Computed values

At the DFT (PBEsol) level, lithium niobium oxide (LiNbO3) in R3 (R3 order with 71% unlike pairs) shows an energy relative to the R3c order of 91.69 meV/atom. At the DFT (PBE) level, gallium aluminum oxide (GaAlO3) in R-3 (R-3 order with 25% unlike pairs) shows an energy relative to the R3c order of -1.407 meV/atom.